Simulation summary

Q: What does r2SCAN+rVV10 give for a regular Sn-Al bond with added H near the interface of amorphous Al2O3 on SnO(001) (located in SnO, interface 1 at a distance of 0.7 Å) (remark: one site in one model; one charge is only metastable; the passivant doesn't stay bonded at the defect; the defect moves or rebonds away from this site; the same calculation in HSE06 missed its lab check)?
A: The +1/-1 CTL relative to the SnO VBM is 0.34 eV.